hydrogen interstitial in low-density a-InGaZnO4 with a density of 4.75 g cm⁻³, mean over sites / HSE06 (relaxed in HSE06) (remark: a learned potential made the glass; not checked against measurements; in r2SCAN it would probably ionise first at some sites; a larger cell would probably lower r2SCAN's barrier at some sites) / minimum one-step migration barrier of H from a metal cation to a lattice oxygen, giving OH, in the -1 charge state: 1.22 eV